DFT results

r2SCAN+rVV10 run on a free-standing (110) film of 8 cation layers cut from polar orthorhombic (Pca21) Hf0.5Zr0.5O2, polar axis c, Hf and Zr in alternate planes, with 1 × (O added as a peroxide) on each face per 37 Å² cell (remark: not checked against measurements; the k-mesh can miss a band edge) finished: ionisation energy (mean of both faces) = 6.29 eV, electron affinity (mean of both faces) = 3.13 eV, theoretical band gap (counting any surface states) = 3.16 eV